Simulation summary

GaS (P-6m2), sheet, 1 layer by DFT-LDA → electron affinity 3.96 eV